Simulation summary

When the reaction Mo(CH2CHCH2)Cp(CO)2* → Mo(CH2CHCH2)Cp(CO)* + CO* on Mo(110) precovered with 9.1 CO per nm² (periodic surface cell of 1.75 square nanometres) is calculated with RPBE//rev-vdW-DF2 (remark: the reactant is unbound in this method, so this means little), the activation barrier relative to the adsorbed reactant is 1.73 eV.

We ran optB88-vdW//rev-vdW-DF2 on the reaction Rh(EtCp)(cod)* → Rh(cod)* + (EtCp)* on Rh(211) precovered with 7.3 CO per nm² (1.78 nm² cell, cod: 1,5-cyclooctadiene) (remark: the same calculation in rev-vdW-DF2 missed its lab check on clean surfaces' barriers) and found that its activation barrier relative to the adsorbed reactant is 0.68 eV and its E$_{a}$,app (from the gas-phase reactant) is -1.41 eV.

When CH$_{3}$CH$_{2}$I* → CH$_{2}$CH$_{2}$I* + H* on Ru(0001) precovered with 2.9 PF$_{3}$/nm² (periodic surface cell of 1.02 square nanometres) is calculated with rev-vdW-DF2 (remark: this method missed its lab check on clean surfaces' barriers), the activation barrier relative to the adsorbed reactant is 0.89 eV.

When CH$_{3}$CH$_{2}$I* → CH$_{3}$CHI* + H*, Ir(111), 2.5 Me-amd nm⁻² precoverage (1.61 nm² cell, Me-amd: N,N'-dimethylacetamidinate) is calculated with rev-vdW-DF2 (remark: this method missed its lab check on clean surfaces' barriers), the activation barrier relative to the adsorbed reactant is 1.05 eV and the reverse activation barrier from the separately adsorbed products is 1.36 eV.

When SiH$_{3}$Cl* → SiH$_{2}$Cl* + H* on CoSi$_{2}$(111), Si-terminated, 1.3 iPr-amd nm⁻² precoverage (1.49 nm² cell, iPr-amd: N,N'-diisopropylacetamidinate) is calculated with RPBE//rev-vdW-DF2 (remark: DFT didn't follow the whole path; the reactant is unbound in this method, so this means little), the activation barrier relative to the adsorbed reactant is 1.02 eV.